{"compound": "LiAl2AsS2", "space_group": "Cmc21", "system": "P on S's site", "method": "the study of a defect (r²SCAN, against HSE06's band edges, with one trapped carrier's self-interaction removed)", "defect formation energy at mid-gap under the most favorable growth conditions [eV]": 0.70}
{"compound": "Pt2Ge(10-10) slab", "space_group": "No. 147", "method": "DFT (r2SCAN)", "specific surface energy [J/m2]": 1.15}
{"compound": "Mn3N(001) slab", "space_group": "No. 139", "method": "DFT (r2SCAN)", "remark": "on the first side of (001), O next to Mn, H to Mn and N", "H2O dissociation barrier starting from the gas-phase molecule at the r2SCAN level [eV]": 0.09, "dissociation barrier of adsorbed H2O (r2SCAN) [eV]": 0.47, "E_TS for H2O dissociation in r2SCAN [eV]": 0.09}
{"compound": "NiB4(01-12) slab", "space_group": "No. 166", "system": "NSP calculation", "method": "DFT (r2SCAN)", "specific surface energy [J/m2]": 2.02}